Simulation summary

Formula & Space group & System & Functional & Remark & Isotropic ¹H HFCC a_iso [MHz] & Electron–nuclear dipolar coupling A_dip of ¹H (A∥ = A_iso + 2A_dip) [MHz] & Voronoi atomic spin population ρ [electrons] \\
\hline
HfZrO4 & Pc & Al on Zr's site next to interstitial H, polar orthorhombic phase, Hf and Zr in alternate (001) planes, charge -1, spin 1/2, about C1 symmetry, nucleus: H with 1 O at 0.98 Å and 1 Hf at 2.40 Å, part of the defect, 2.73 Å from the atom with the most spin & PBEsol on HSE06 geometries & this charge is never the stable one & 15.3 & 1.62 & 0.009 \\
3C-carborundum & F-43m, no. 216 & complex of H at an interstitial site and B on the C site, 3C polytype, charge +1, spin 1/2, about C2v symmetry, nucleus: H with 1 B at 1.18 Å and 2 Si at 1.72 Å, part of the defect, 1.18 Å from the atom with the most spin & PBEsol on HSE06 geometries & probably depends on the cell's size & -5.92 & -2.79 & 0.007 \\